Simulation summary

According to r²SCAN+rVV10, Y5C2Te3 (P63/mmc) has a shear modulus of 57 GPa and a Young's modulus of 141 GPa. At the r²SCAN+rVV10 level, corundum-type Mg4Nb2O9(0001) grown on InSe(0001) (P63/mmc) shows a work of separation of 0.329 J/m², a shortest distance across of 2.90 Å and an interface dipole of 0.213 eV. At the r²SCAN+rVV10 level, a vertical ZrS2/WTeS heterostructure of monolayers shows a binding energy of 15.5 meV/Å², a spacing of 3.35 Å and an interface dipole of 0.0440 eV. At the r²SCAN+rVV10 level, orthorhombic perovskite NaMgF3(010) grown on TiO2(112) (I41/amd) shows a work of separation of 1.09 J/m², a shortest distance across of 1.96 Å and an interface dipole of -0.975 eV. According to r²SCAN+rVV10, hexagonal WC(10-10) grown on cubic LaRu2(111) has a work of separation of 3.58 J/m², a shortest distance across of 2.06 Å and a contact potential of 2.84 eV. At the r²SCAN+rVV10 level, cubic SrO(100) grown on X1-La2SiO5(100) shows a work of separation of 1.15 J/m², a shortest distance across of 2.43 Å and an interface dipole of -0.0605 eV. At the r2SCAN level, ScTaNi2Al2 (C2/m, No. 12) shows a volume of 14.6 Å³ per atom. According to r²SCAN+rVV10, trigonal SiTe2(0001) grown on hexagonal BN(0001) (remark: this method failed a lab check: work of separation) has a work of separation of 0.306 J/m². At the r2SCAN level, ordered Mg0.5Zn0.5Te0.125S0.875 (F-43m, No. 216) shows a density of 3.32 g/cm³, an energy above competing phases of 36 meV/atom and a cohesive energy of 3.47 eV/atom. According to r²SCAN+rVV10 with HSE06 band edges, cubic HfO2(110) on top of cubic BeSe(110) has a valence offset (film less substrate) of -2.55 eV and a conduction offset (film less substrate) of -0.451 eV. At the r²SCAN+rVV10 level, trigonal TiS2(0001) grown on cubic BaF2(111) shows a work of separation of 0.269 J/m², a shortest distance across of 2.85 Å and an interface dipole of 0.0612 eV. According to r²SCAN+rVV10, the VN(100)–1L ZrSe2 interface has a unrelaxed work of separation of 0.703 J/m², a spacing of 2.90 Å, a work function of the contact of 3.80 eV and a change of vacuum level on adding the sheet of 1.30 eV.